First-principles data

Crystal & Space group & Case & Functional & Remark & Result \\
\hline
reaction in which Br$_{2}$ in water oxidizes the aluminum–nitrogen bond of the AlN model cluster Al(OH)$_{2}$(H$_{2}$O)-NH$_{2}$ & - & 3 further explicit waters, etchant at 1 mol/L, multistep oxidation & r2SCAN-D4/SMD//B3LYP-D4 & this method missed its lab check; a structure keeps a stray imaginary mode; includes the metal's uptake of water; the metal may hold too few waters & ΔG(TS3, Al–N cleavage) vs. separated reactants at 25 °C 28.9 kJ mol⁻¹ \\
monoclinic ZrO$_{2}$ & - & Pt atom occupying a Zr lattice site, charge +2, spin 1, about C1 symmetry, nucleus: Pt with 6 O at 1.93 to 1.98 Å, part of the defect, 1.96 Å from the atom with the most spin & HSE06 & a lower, rearranged state exists & net spin within the atom's Voronoi cell 0.541 electrons; atomic p spin population ρ$_{p}$ (PAW sphere) 0.001 electrons; d-orbital spin population in the atom's PAW sphere 0.535 electrons \\
α-Al$_{2}$O$_{3}$ & #167 & Cl atom occupying an O lattice site neighboring an Y atom occupying an Al lattice site, charge 0, spin 1/2, about C1 symmetry, nucleus: Y with 8 O at 2.09 to 3.07 Å and 1 Cl at 2.44 Å, part of the defect and with the most spin & HSE06 & hardly checked against measurements for such a metal; this charge is never the stable one; the orbital term is left out, and may be large; the isotropic part lacks core polarization & ⁸⁹Y isotropic hyperfine coupling constant 4.73 MHz; ⁸⁹Y uniaxial hyperfine constant (A∥ − a$_{iso}$)/2 5.64 MHz \\
bond scission of adsorbed NHN that gives N$_{2}$* and H* on iridium (100) & - & - & harmonic transition-state theory on r2SCAN+rVV10//rev-vdW-DF2 & the same calculation in rev-vdW-DF2 missed its lab check on barriers & log10 of the forward rate coefficient in s⁻¹ at 200 °C 4.5; log10 of the forward rate coefficient in s⁻¹ at 300 °C 6.0; log10 of the forward rate coefficient in s⁻¹ at 400 °C 7.2; log10 k$_{b}$ (s⁻¹ per site, unit coverages) at 300 °C -0.9 \\
C$_{2}$H$_{4}$NO$_{2}$⁻ binding to [Rh(H$_{2}$O)$_{6}$]³⁺ in water to give [Rh(C$_{2}$H$_{4}$NO$_{2}$)(H$_{2}$O)$_{4}$]²⁺ with release of 2 H$_{2}$O & - & ligand, in any protonation state: glycinate & ωB97M-V/SMD//B3LYP-D4 with no outer waters & this method missed its lab check; the method's mean absolute error on like measurements is 9.3 log units & log stability constant (log₁₀ K) at 25 °C 31.2; standard-state reaction Gibbs free energy (25 °C) -178.3 kJ mol⁻¹ \\
tetragonal rutile SnO$_{2}$ & - & N atom occupying an O lattice site, neutral, 1 unpaired electron & r2SCAN + T-matrix & not checked against measurements; leaves out scattering by the defect's spin or reorientation & f$_{res}$,min from the phonon scattering phase shifts, sharp or broad resonance 7.6 THz \\
zinc-blende GaAs & F-43m & As on Ga's site next to Be on Ga's site, charge +1, Cs symmetry, local vibrational mode: the 2nd highest of 3 & PBEsol at r2SCAN's lattice & - & vibrational wavenumber in the harmonic approximation using a cell with 64 sites and a single k point 481 1/cm \\
bilayer of GaSe-type Ga2SSe (Se-Ga-Ga-S from the bottom) on ZrS2 with its upper layer shifted 5/6 of the cell's long diagonal from AbC CaaC stacking & - & sites lettered from the bottom, anions in capitals, strained to a common lattice, AbC AbbA is at 1/3 & r2SCAN+rVV10 & not checked against measurements & energy relative to AbC AbbA stacking 45.21 meV per unit cell; interlayer distance between facing atomic planes 3.487 Å; change in electrostatic potential from the bottom vacuum to the top vacuum -106.4 mV \\
(101) α-cristobalite SiO$_{2}$ bearing 4.9 NH$_{2}$ groups per nm² & - & etch step (*O)3SiF + HF(g) + HF(g) → (*O)2SiF2 + *OH + HF(g) (HF breaking the Si-O back bond, with a second HF as the proton's relay), 1.63 nm² cell & rev-vdW-DF2//r2SCAN+rVV10 & r2SCAN+rVV10 missed its lab check on barriers; a better way to the gas may need less; the surface is metastable, as it has a lower form & overall reaction barrier, taken as the greatest climb from any state to a later one on the energy profile including desorption 1.62 eV \\
reaction Mo(CH3C(O)CC(CH3)O)(acac)* → Mo(acac)* + CH3C(O)CC(CH3)O* on Mo(110) precovered with 11.4 O per nm² & - & 1.75 nm² cell, acac: acetylacetonate & rev-vdW-DF2 & this method missed its lab check on clean surfaces' barriers; the layer has a lower arrangement that the search missed; the layer rearranges into a higher form than its reference, and a lower one may exist; the barrier may be too low, as DFT didn't follow the whole path; the clean surface was searched harder than the layer; the clean surface's cell may differ in width & change in apparent activation energy relative to the clean surface, both measured from the gas phase 3.71 eV \\
gas-phase reaction Hf(CH3)2Cp2 + Si(OH)3(Si(OH)3) → Hf(Si(OH)3)(CH3)2Cp + Si(OH)3(cyclo[CHCHCHCHCH]) & - & second reactant: a molecular model of an oxygen vacancy, which is an Si-Si bond; surface modeled: silica & ωB97X-D3(BJ) & - & r(Hf–C) of the reacting bond in the first reactant 2.50 Å; Mayer bond order of the reacting Hf-C bond in the first reactant 1.67; Hirshfeld partial charge on the Hf atom of the first reactant 0.53 e; length of the reacting Si–Si bond in the second reactant 2.32 Å; Mayer bond index of the reacting Si–Si bond of the second reactant 0.88; Hirshfeld stockholder charge on the Si atom where the second reactant reacts 0.42 e \\
surface reaction H$_{2}$(a) → 2 H(a) on rhodium (211) precovered with 2.2 MeCp per square nanometre & - & 1.78 nm² cell & harmonic transition-state theory on rev-vdW-DF2 & this method missed its lab check on clean surfaces' barriers; any barrier to entering the layer is left out; no saddle, as the path falls straight to the products & log10 of the reactive sticking probability at 300 °C, assuming no blocking by the layer 0.0 \\